Simulation summary

Formula; Case; Functional; Remark; Result
2H-MoSe₂:Cl (P63/mmc, [Cl] = 3.2×10²⁰ cm⁻³, 1% of Se sites); bulk layered crystal, periodic array of neutral dopants, at the undoped r2SCAN+rVV10 lattice, site symmetry 3m, no spin-orbit coupling; r2SCAN on r2SCAN+rVV10 geometries; "not checked against measurements; another form is close in energy, and other methods may prefer it"; "valence-band shift ΔEv relative to the undoped crystal, aligned at the host cores -0.012 eV; Bloch character retained by the valence band edge 99 %; projection of the VBM state onto Cl 0.1 %; valence band edge spin splitting (minority minus majority) 0.006 eV; ΔEC on doping (host-core aligned) -0.036 eV; retained spectral weight at the conduction band minimum (CBM) 84 %"
ZnO (P63mc) with V on 2.78% of the Zn sites (1.2×10²¹ cm⁻³); periodic array of neutral dopants, at the undoped r2SCAN lattice, no spin-orbit coupling; TASK on r2SCAN geometries; not checked against measurements; "valence-band shift ΔEv relative to the undoped crystal, aligned at the host cores -0.031 eV; Bloch character retained by the valence band edge 86 %; projection of the VBM state onto V 0.2 %; valence band edge spin splitting (minority minus majority) 0.003 eV; ΔEC on doping (host-core aligned) -0.026 eV; retained spectral weight at the conduction band minimum (CBM) 99 %"
Zn₂SnO₄ (P₄₁₂₂) containing 7.7×10²⁰ cm⁻³ substitutional Ce on Sn sites (6.25% site fraction); periodic array of neutral dopants, at the undoped r2SCAN lattice, no spin-orbit coupling; r²SCAN; not checked against measurements; "valence-band shift ΔEv relative to the undoped crystal, aligned at the host cores 0.002 eV; Bloch character retained by the valence band edge 98 %; projection of the VBM state onto Ce 0.6 %; ΔEC on doping (host-core aligned) 0.101 eV; retained spectral weight at the conduction band minimum (CBM) 94 %; fraction of the conduction band edge state on cerium 0.7 %"
Br-doped ZnTe (F-43m, 5.6×10²⁰ cm⁻³, 3.12% of Te sites substituted); periodic array of neutral dopants, at the undoped r2SCAN+rVV10 lattice, no spin-orbit coupling; r²SCAN; not checked against measurements; "valence-band shift ΔEv relative to the undoped crystal, aligned at the host cores -0.069 eV; Bloch character retained by the valence band edge 97 %; projection of the VBM state onto Br 0.6 %; ΔEC on doping (host-core aligned) -0.209 eV; retained spectral weight at the conduction band minimum (CBM) 75 %; fraction of the conduction band edge state on bromine 3.1 %"